[PBEsol] orthorhombic Sc5Co2Te (#69), vanadium substituting for Sc (4-fold site), sublattice concentration 1/20: ΔE_sub = 0.4 eV
[PET-OMat-S (machine-learned potential)] Au3Ag12Cu (P4/mmm), Pb substituting for Ag (site 1 of 5), 1 in 24: ΔE_sub = 0.4 eV
[r2SCAN+rVV10] cubic In2Ge2O7 (#227), Te substituting for Ge, sublattice concentration 1/8 (remark: doubtful: it includes the strain energy of another functional's geometry): ΔE_sub = 3.8 eV
[r2SCAN] monoclinic Cu3GaAl2Se6 (#5), S substituting for Se (site 4 of 6), sublattice concentration 1/12: ΔE_sub = -0.3 eV
[SevenNet-0 (machine-learned potential)] cubic V6GeSb (#200), Si substituting for Ge, sublattice concentration 1/4: ΔE_sub = -0.6 eV
[r2SCAN] tetragonal Ti2Ni2Ag (#127), Nb substituting for Ti, sublattice concentration 1/12: ΔE_sub = 0.7 eV
[HSE06] CuAu-ordered CuInS2 (#115), Te substituting for In, sublattice concentration 1/8 (remark: doubtful: it includes the strain energy of another functional's geometry): ΔE_sub = 3.7 eV
[PBEsol] hexagonal LaAlGe (#194), Sr substituting for La (site 1 of 2), sublattice concentration 1/12: ΔE_sub = 0.7 eV
[PBEsol] tetragonal Sc4Ge2O (#139), In substituting for Ge, sublattice concentration 1/10: ΔE_sub = 1.1 eV
[HSE06] SnS2 (R-3m), Ag substituting for Sn (site 1 of 2), 1 in 12 (remark: doubtful: it includes the strain energy of another functional's geometry): ΔE_sub = 3.5 eV
[PET-OMat-S (machine-learned potential)] RbAgZnSe2 (C2/m), Pb substituting for Ag, 1 in 6: ΔE_sub = 0.7 eV
[TM] orthorhombic Ta3GeN (#63), Bi substituting for Ge, sublattice concentration 1/6 (remark: doubtful: it includes the strain energy of another functional's geometry): ΔE_sub = 3.1 eV
[PET-OMat-S (machine-learned potential)] monoclinic Sr2Ga2Al (#12), Cu substituting for Ga (9-fold site), sublattice concentration 1/12: ΔE_sub = 0.6 eV
[rev-vdW-DF2] orthorhombic HfSnS2Te2 (#74), As substituting for Te, sublattice concentration 1/8: ΔE_sub = 1.1 eV
[r2SCAN] beta-PbO2 (#136), C substituting for O, sublattice concentration 1/16: ΔE_sub = 6.8 eV
[r2SCAN] tetragonal BaCaCuBiO5 (#99), Cl substituting for O (4-fold site), sublattice concentration 1/20: ΔE_sub = 1.5 eV
[r2SCAN+rVV10] orthorhombic Mn2FeSn3 (#65), Al substituting for Sn (site 1 of 2), sublattice concentration 1/18 (remark: doubtful: it includes the strain energy of another functional's geometry): ΔE_sub = 0.2 eV
[r2SCAN+D3(BJ)] YSb4Te7 (P-3m1), Bi substituting for Sb (3-fold site), 1 in 12: ΔE_sub = -0.3 eV
[PET-OMat-S (machine-learned potential)] NbPt3 (P21/m), Bi substituting for Nb (site 2 of 2), 1 in 8: ΔE_sub = 2.8 eV
[r2SCAN] monoclinic Ta2W3Mo2 (#12), Hf substituting for Ta, sublattice concentration 1/8: ΔE_sub = 0.8 eV
[PBEsol] orthorhombic Zr5Si3 (#69), Ge substituting for Si (9-fold site), sublattice concentration 1/12: ΔE_sub = 0.2 eV
[r2SCAN] monoclinic Ga2Al3P3Sb2 (#8), Zn substituting for Ga (site 1 of 2), sublattice concentration 1/6: ΔE_sub = 0.5 eV
[r2SCAN] tetragonal NiAu3 (#123), Li substituting for Au (next to 12 Au), sublattice concentration 1/24: ΔE_sub = -1.3 eV
[BEEF-vdW] CsCl-type RuSi (Pm-3m), Mn substituting for Ru, 1 in 16 (remark: doubtful: it includes the strain energy of another functional's geometry): ΔE_sub = 0.5 eV
[r2SCAN] monoclinic Ga3AlBAs5 (#8), Sn substituting for Ga (site 2 of 3), sublattice concentration 1/15: ΔE_sub = 1.7 eV
[r2SCAN] hexagonal Sr6PtBi2 (#189), K substituting for Sr (11-fold site), sublattice concentration 1/18: ΔE_sub = 0.5 eV
[r2SCAN] orthorhombic Fe4CoB2Si (#69), Ga substituting for B, sublattice concentration 1/8: ΔE_sub = 1.6 eV
[PBEsol] L12 NbRu3 (Pm-3m), Ta substituting for Nb, 1 in 8: ΔE_sub = -0.2 eV
[HSE06] tetragonal MgZr2In (#123), Ga substituting for In, sublattice concentration 1/8: ΔE_sub = -0.2 eV
[PBEsol] stannite Cu2ZnGeSe4, Na substituting for Cu, sublattice concentration 1/8: ΔE_sub = -0.7 eV
[r2SCAN+D3(BJ)] mitrofanovite Pt3Te4, I substituting for Te (site 2 of 2), sublattice concentration 1/16: ΔE_sub = 0.5 eV
[r2SCAN] trigonal Hf2ZrNb2S10 (#156), Bi substituting for Nb (site 1 of 2), sublattice concentration 1/6 (remark: doubtful: it includes the strain energy of another functional's geometry): ΔE_sub = 2.8 eV